DFT results

When a W_Hf-La_Hf pair in baddeleyite-type hafnium dioxide (charge -2, spin 3/2, about C1 symmetry, nucleus: O with 1 Hf at 2.02 Å, 1 W at 2.03 Å and 1 La at 2.24 Å, 2.03 Å from the atom with the most spin) is calculated with r²SCAN on HSE06 geometries, the ¹⁷O CQ is -2.69 MHz and the N↑ − N↓ in the atom's Voronoi cell is 0.107 electrons.

We ran DD-PBE0 on HSE06 geometries on a Ta_Zr-Sr_Zr pair in monoclinic zirconium oxide in P2_1/c (charge -2, spin 1/2, about C1 symmetry, nucleus: O with 3 Zr at 2.07 to 2.36 Å and 1 Ta at 2.27 Å, 2.27 Å from the atom with the most spin) (remark: the sign means little, as η is near 1) and found that its ¹⁷O CQ is -1.23 MHz.